## *Ti(NH3)Cl3 → *Ti(NH3)Cl2 + *Cl on the N/Ti-terminated TiN(100) facet
rev-vdW-DF2 results
Ti-Cl bond length in the transition state (breaking bond): 3.33 Å
magnitude of the imaginary frequency at the transition state in the rigid-slab approximation: 79 cm^-1
net QTAIM charge on the adsorbate in the transition state: -0.61 e
zero-point energy contribution to the forward activation barrier: -0.01 eV

## reaction Ti(N(CH3)2)Cl* → Ti(N(CH3)2)* + Cl* on Al-terminated Al3Ti(110)
rev-vdW-DF2 results
Ti-Cl bond length in the transition state (breaking bond): 3.71 Å
magnitude of the imaginary frequency at the transition state in the rigid-slab approximation: 28 cm^-1
net QTAIM charge on the adsorbate in the transition state: -0.75 e
zero-point energy contribution to the forward activation barrier: -0.01 eV